{"compound": "bare Ru(0001)", "system": "reaction HfCl4 → HfCl3* + Cl* at a full inhibitor layer of 1,2-ethanedithiol (bound by ethanedithiol → C2H5S2* + ½ H2; 3.2 per nm²), less one molecule per cell,, 1.57 nm² cell", "method": "r2SCAN+rVV10", "remark": "not checked against measurements; from a constrained structure, not a true saddle", "transition-state energy referenced to the reactants at infinite separation [eV]": -2.77, "activation energy Ea referenced to the adsorbed state [eV]": 0.13, "ETS(inhibited) − ETS(uninhibited), each at its best site [eV]": 0.05}
{"compound": "a-HfO2 (6.7 OH/nm²)", "system": "reaction O-[C2H6ClSi]* + Hf(NMe2)4 → O-Hf(NMe2)3* + [C2H6ClSi]NMe2 (Hf(NMe2)4 = tetrakis(dimethylamido)hafnium) at a full inhibitor layer of dichlorodimethylsilane (bound by SiMe2Cl2 + H* → SiC2H6Cl* + HCl; 3.3 per nm²), 1.19 nm² cell", "method": "ωB97M-V//r2SCAN+rVV10", "remark": "not checked against measurements; a higher saddle may lie on the way; an unconfirmed saddle; one patch of a glass that a learned potential made", "transition-state energy referenced to the reactants at infinite separation [eV]": 0.79, "activation energy Ea referenced to the adsorbed state [eV]": 1.71}
{"compound": "pristine Mo(110)", "system": "reaction MoCl5 → MoCl4* + Cl* at a full inhibitor layer of 1,3-diisopropylimidazol-2-ylidene (bound by IiPr → C9H15N2* + ½ H2; 2.0 per nm²), 1.54 nm² cell", "method": "r2SCAN+rVV10", "remark": "not checked against measurements; from a constrained structure, not a true saddle; the reference layer relaxed to a lower form", "transition-state energy referenced to the reactants at infinite separation [eV]": -2.71}
{"compound": "W(110) + (2×1)-O(3-fold hollow) at θ = 1/2", "system": "reaction HfCl4 → HfCl3* + Cl* at a full inhibitor layer of (dimethylamino)trimethylsilane (bound by SiMe3(NMe2) → SiC3H9* + C2H6N*; 1.2 per nm²), less one molecule per cell,, 1.70 nm² cell", "method": "rev-vdW-DF2//r2SCAN+rVV10", "remark": "not checked against measurements", "transition-state energy referenced to the reactants at infinite separation [eV]": -1.78, "activation energy Ea referenced to the adsorbed state [eV]": 0.05, "reaction energy with the products still adsorbed, referenced to the separated reactants [eV]": -1.84}
{"compound": "a-TiO2 (4.1 OH/nm²)", "system": "reaction O-H* + TiCl4 → O-TiCl3* + HCl at a full inhibitor layer of acetylacetone (enol) (bound by Hacac + OH* → C5H7O2* + H2O; 2.0 per nm²), 1.46 nm² cell", "method": "HSE06-D3(BJ)//r2SCAN+rVV10", "remark": "not checked against measurements; from a constrained structure, not a true saddle; one patch of a glass that a learned potential made; the products lie above the transition state", "transition-state energy referenced to the reactants at infinite separation [eV]": -0.94, "ETS(inhibited) − ETS(uninhibited), each at its best site [eV]": 0.35}
{"compound": "amorphous SiO2 with 4.1 OH per nm²", "system": "reaction [C8H17O3P]H* + MoCl5 → [C8H17O3P]MoCl4* + HCl at a full inhibitor layer of octylphosphonic acid (bound by OctPO3H2 + OH* → PC8H18O3* + H2O; 4.1 per nm²), less one molecule per cell,, 1.45 nm² cell", "method": "HSE06-D3(BJ)//r2SCAN+rVV10", "remark": "not checked against measurements; from a constrained structure, not a true saddle; one patch of a glass that a learned potential made; the products lie above the transition state; the reference layer relaxed to a lower form; the slab has a lower form", "transition-state energy referenced to the reactants at infinite separation [eV]": 0.49}
{"compound": "bare (100) face of TiN", "system": "reaction [C2H3O2]* + Ru(cymene)(chd) → [C2H3O2]Ru(cymene)* + chd (Ru(cymene)(chd) = (1,3-cyclohexadiene)(p-cymene)ruthenium) at a full inhibitor layer of acetic acid (bound by AcOH → C2H3O2* + ½ H2; 5.6 per nm²), 1.78 nm² cell", "method": "r2SCAN+rVV10", "remark": "not checked against measurements; from a constrained structure, not a true saddle; its electronic state is in doubt", "transition-state energy referenced to the reactants at infinite separation [eV]": 4.45, "activation energy Ea referenced to the adsorbed state [eV]": 5.13}
{"compound": "clean (010) surface of orthorhombic NiSi (Pnma, b < a and b < c)", "system": "reaction [C6H5N]H* + Ru(EtCp)2 → [C6H5N]Ru(EtCp)* + EtCpH (Ru(EtCp)2 = bis(ethylcyclopentadienyl)ruthenium) at a full inhibitor layer of aniline (bound by aniline → C6H6N* + H*; 2.7 per nm²), 1.13 nm² cell", "method": "rev-vdW-DF2//r2SCAN+rVV10", "remark": "not checked against measurements; from a constrained structure, not a true saddle; other bonds change too; the slab has a lower form", "transition-state energy referenced to the reactants at infinite separation [eV]": 2.81, "activation energy Ea referenced to the adsorbed state [eV]": 3.71}
{"compound": "ZnO(0001) (wurtzite, hydroxylated, bridging OH 5.6/nm²)", "system": "reaction O-H* + Ru(EtCp)2 → O-Ru(EtCp)* + EtCpH (Ru(EtCp)2 = bis(ethylcyclopentadienyl)ruthenium) at a full inhibitor layer of butanethiol (bound by BuSH + OH* → C4H9S* + H2O; 5.5 per nm²), less one molecule per cell,, 1.44 nm² cell", "method": "r2SCAN+rVV10", "remark": "not checked against measurements; from a constrained structure, not a true saddle; the polar slab has an unscreened field", "transition-state energy referenced to the reactants at infinite separation [eV]": 4.00, "activation energy Ea referenced to the adsorbed state [eV]": 4.59, "ETS(inhibited) − ETS(uninhibited), each at its best site [eV]": 3.24}
{"compound": "H-terminated 4H-SiC(0001) (one H per surface Si atom)", "system": "reaction Si-H* + Mo(PhEt)2 → Si-Mo(PhEt)(PhEt·H)* (Mo(PhEt)2 = bis(ethylbenzene)molybdenum), 0.98 nm² cell", "method": "HSE06-D3(BJ)//r2SCAN+rVV10", "remark": "r2SCAN+rVV10 missed its lab check on barriers; a higher saddle may lie on the way; a lower path may exist; a structure isn't fully relaxed; crowded by its periodic images; on the hexagonally stacked one of this polytype's two terraces; other bonds change too", "transition-state energy referenced to the reactants at infinite separation [eV]": 2.05}
{"compound": "pristine Co(0001)", "system": "reaction CoCp(CO)2 → Co(C5H5)(CO)* + CO* (CoCp(CO)2 = dicarbonyl(cyclopentadienyl)cobalt) at a full inhibitor layer of aniline (bound by aniline → C6H6N* + ½ H2; 2.0 per nm²), less one molecule per cell,, 1.47 nm² cell", "method": "r2SCAN+rVV10", "remark": "not checked against measurements; from a constrained structure, not a true saddle", "transition-state energy referenced to the reactants at infinite separation [eV]": -2.69, "activation energy Ea referenced to the adsorbed state [eV]": 0.05, "ETS(inhibited) − ETS(uninhibited), each at its best site [eV]": -0.16}
{"compound": "disordered RuO2 layer on Ru(0001), with 3.8 OH per nm² (a model of ruthenium's native oxide)", "system": "reaction Ru(EtCp)2 → C14H17Ru* + H* (by C-H scission; Ru(EtCp)2 = bis(ethylcyclopentadienyl)ruthenium) at a full inhibitor layer of acetylacetone (enol) (bound by Hacac + OH* → C5H7O2* + H2O; 2.5 per nm²), less one molecule per cell,, 1.57 nm² cell", "method": "optB88-vdW//r2SCAN+rVV10", "remark": "not checked against measurements; its electronic state is in doubt; one patch of a glass that a learned potential made", "transition-state energy referenced to the reactants at infinite separation [eV]": 0.71, "activation energy Ea referenced to the adsorbed state [eV]": 2.25, "ETS(inhibited) − ETS(uninhibited), each at its best site [eV]": 1.23, "reaction energy with the products still adsorbed, referenced to the separated reactants [eV]": -0.53}